Simulation summary

Within HSE06, B_Si in low quartz (silicon(IV) oxide) (charge +1, spin 1, about C2 symmetry, nucleus: O with 2 Si at 1.60 to 1.62 Å, 3.49 Å from the atom with the most spin, mean of 2 alike) (remark: a lower, rearranged state exists; HSE06, which gave the structure, may spread the hole too far) is found to have a smallest-magnitude principal value of the ¹⁷O hyperfine tensor of -0.30 MHz, an intermediate-magnitude principal value of the ¹⁷O hyperfine tensor of -0.42 MHz, a principal component of A(¹⁷O) with the largest absolute value of -6.63 MHz and a core-polarization contribution to the ¹⁷O isotropic hyperfine coupling constant of 1.63 MHz.

A C_O-v_O pair in baddeleyite-type hafnium(IV) oxide (charge +1, spin 1/2, on the O site with 4 Hf at a mean 2.20 Å and the O site with 3 Hf at a mean 2.08 Å, about C1 symmetry, nucleus: O with 4 Hf at 2.14 to 2.26 Å, 2.59 Å from the atom with the most spin) was studied in HSE06 (remark: this charge is never the stable one), where its smallest-magnitude principal value of the ¹⁷O hyperfine tensor equals -18.5 MHz, its intermediate-magnitude principal value of the ¹⁷O hyperfine tensor equals -18.7 MHz, its principal component of A(¹⁷O) with the largest absolute value equals -47.8 MHz and its core-polarization contribution to the ¹⁷O isotropic hyperfine coupling constant equals 7.64 MHz.